Calculated properties

Q: What does r2SCAN give for alpha-cristobalite silicon dioxide (+1% biaxial strain in the (001) plane)?
A: The min. optical phonon freq. at Γ (imag. as negative) is 52.76 1/cm.

Q: What does PET-MAD-S 1.6 (machine-learned potential) give for rhombohedral In<sub>7</sub>PAs<sub>4</sub>Sb<sub>2</sub> (R3m)?
A: The G<sub>VRH</sub> is 23.73 GPa, the Young's modulus (Voigt–Reuss–Hill average) is 61.85 GPa, the elastic stiffness coefficient c<sub>11</sub> is 87.71 GPa, the elastic stiffness coefficient c<sub>12</sub> is 36.50 GPa, the elastic stiffness coefficient c<sub>13</sub> is 30.93 GPa and the elastic stiffness coefficient c<sub>33</sub> is 99.36 GPa.

Q: What does HSE06 give for tetragonal MnPtCu<sub>2</sub> intermetallic (I4/mmm) (+4.5% uniaxial strain along [110])?
A: The volume per atom is 14 Å3/atom.

Task: estimate the PET-MAD-S 1.6 (machine-learned potential) result for tetragonal Ta<sub>2</sub>Mo<sub>5</sub> intermetallic (I4/mmm) (remark: without LO-TO splitting).
Answer: maximum zone-center phonon frequency (no LO-TO splitting) 226 1/cm

Task: estimate the r2SCAN result for rhombohedral potassium iridium selenide (KIrSe<sub>2</sub>) (R-3m).
Answer: directional harmonic mean hole mass ⟨1/m<sub>h</sub>*⟩⁻¹ 0.858 mₑ

Task: estimate the TASK result for tetragonal barium aluminum tantalate (Ba<sub>2</sub>AlTaO<sub>6</sub>) (P4/mmm) (remark: doubtful).
Answer: directional harmonic mean hole mass ⟨1/m<sub>h</sub>*⟩⁻¹ 1.477 mₑ

Q: What does r2SCAN give for rhombohedral beryllium cadmium zinc telluride (BeCd<sub>2</sub>Zn<sub>5</sub>Te<sub>8</sub>) (R3m) (remark: without LO-TO splitting)?
A: The maximum zone-center phonon frequency (no LO-TO splitting) is 467 1/cm.

Q: What does r2SCAN give for B2 YAl?
A: The resistivity ρ at 300 K is 22 μΩ-cm.

Q: What does LAK give for tetragonal Ti<sub>4</sub>VIr<sub>3</sub> intermetallic (I4/mmm)?
A: The DOS near E<sub>F</sub> (about ±0.2 eV) is 0.421 states/eV per atom.

Q: What does r2SCAN give for Pb4Si3C (P3m1)?
A: The calculated density is 7.089 g/cm^3, the nearest-neighbor distance averaged over all atoms is 2.462 Å, the unit cell dimension a is 4.227 Å, the cell length c is 14.00 Å and the Pb-site bond distance averaged over the first neighbor shell is 2.644 Å.

Q: What does r²SCAN+D3(BJ)-ATM give for tetragonal rubidium thallium chloride (Rb<sub>3</sub>TlCl<sub>4</sub>) (I4/mmm)?
A: The formation energy per atom is -2.0 eV/atom.

Q: What does PBEsol+D3(BJ) give for trigonal GaAl<sub>3</sub>AsSb<sub>3</sub> (P3m1) (+1.2% uniaxial strain along [0001])?
A: The volume per atom is 27 Å3/atom.

Task: estimate the AM05+SOC result for half-Heusler MgCuSn.
Answer: DOS near E<sub>F</sub> (about ±0.2 eV) 0.341 states/eV per atom and average Fermi velocity 9.739 10⁵ m/s

Task: estimate the r2SCAN result for chalcopyrite CuBS<sub>2</sub>.
Answer: G<sub>VRH</sub> 69.19 GPa, Young's modulus (Voigt–Reuss–Hill average) 174.8 GPa, elastic stiffness coefficient c<sub>11</sub> 188.4 GPa, elastic stiffness coefficient c<sub>12</sub> 88.43 GPa, elastic stiffness coefficient c<sub>13</sub> 93.59 GPa and elastic stiffness coefficient c<sub>33</sub> 179.2 GPa

Q: What does PET-OMat-S (machine-learned potential) give for rhombohedral Al<sub>4</sub>P<sub>3</sub>As (R3m) (-1% biaxial strain in the (0001) plane)?
A: The strain energy E<sub>s</sub> is 2.389 meV/atom and the mean in-plane stress σ<sub>∥</sub> (positive = tensile) is -1.806 GPa.

Task: estimate the PBEsol result for tetragonal Cd<sub>2</sub>SeTe (P4/mmm).
Answer: formation energy per atom -0.3 eV/atom

Task: estimate the optB88-vdW result for orthorhombic lanthanum lutetium indium fluoride (LaLuInF<sub>7</sub>) (Amm2).
Answer: directional harmonic mean hole mass ⟨1/m<sub>h</sub>*⟩⁻¹ 4.809 mₑ

Q: What does HSE06 give for wurtzite ZnS (P63mc) (+4.5% shear strain between [1-100] and [0001])?
A: The calculated minimum direct band gap is 3.271 eV, the strain energy E<sub>s</sub> is 3.649 meV/atom and the shear stress is 1.299 GPa.
Experiment gives unstrained ZnS (2H, P63mc) a band gap of 3.91 eV (2 K, gap at Gamma).

Q: What does SCAN give for tetragonal tantalum monophosphide (TaP) (I4<sub>1</sub>md)?
A: The volume per atom is 16 Å3/atom.

Task: estimate the LMBJ result for tetragonal YGaO<sub>2</sub>S (P4mm).
Answer: directional harmonic mean hole mass ⟨1/m<sub>h</sub>*⟩⁻¹ 0.994 mₑ

Task: estimate the HSEsol result for BaCdPt2Al (I-4m2).
Answer: B<sub>0</sub> 92 GPa

Q: What does SCAN0 give for monoclinic Li<sub>2</sub>BiSbSe<sub>4</sub> (P2/m)?
A: The volume per atom is 23 Å3/atom.

Task: estimate the r²SCAN-L result for triclinic CsSiS<sub>3</sub> (P-1).
Answer: calculated minimum direct band gap 2.665 eV

Q: What does rev-vdW-DF2 give for monoclinic hafnium zirconium titanium selenide (HfZrTiSe<sub>6</sub>) (Cm) (remark: doubtful: it includes the strain energy of another functional's geometry)?
A: The formation energy per atom is -1.3 eV/atom.